With DD-PBE0 on HSE06 geometries, we obtain for a Mn-on-Ga substitution neighboring a Sc-on-Ga substitution in wurtzite GaN (charge +2, spin 1, about Cs symmetry, nucleus: Ga with 4 N at 1.92 to 2.06 Å, 3.27 Å from the atom with the most spin, mean of 2 alike) a ⁶⁹Ga quadrupolar coupling constant C_Q of 31.6 MHz and a N↑ − N↓ in the atom's Voronoi cell of 0.007 electrons.